| formula | case | functional | remark | lower limit of log10 of the uptake rate on TiN(100) over that on Al2O3 (150 °C) | lower limit of log10 of the uptake rate on TiN(100) over that on Al2O3 (250 °C) | upper limit of log10 of the uptake rate on TiN(100) over that on Al2O3 (150 °C) | upper limit of log10 of the uptake rate on TiN(100) over that on Al2O3 (250 °C) |
|---|---|---|---|---|---|---|---|
| bare (100) face of TiN vs. amorphous Al$_2$O$_3$ with 7.2 OH per nm² | initial uptake of tricarbonyl(cycloheptatriene)molybdenum after the inhibitor butanal (100 Pa; a full layer wherever it stays), P$_{prec}$ = 10 Pa | transition-state theory on rev-vdW-DF2//r2SCAN+rVV10 (no better than guessing on published processes) | this method missed its lab check on sticking probabilities; first steps on ideal surfaces, not a film's selectivity; one patch of a glass that a learned potential made; the limits are for a further step that takes 1 s or no time; the slab has a lower form; this approach missed its lab check on selectivity; uptake on Al2O3 is rough; uptake on TiN(100) may be too low | -29.7 | -24.2 | -28.4 | -23.2 |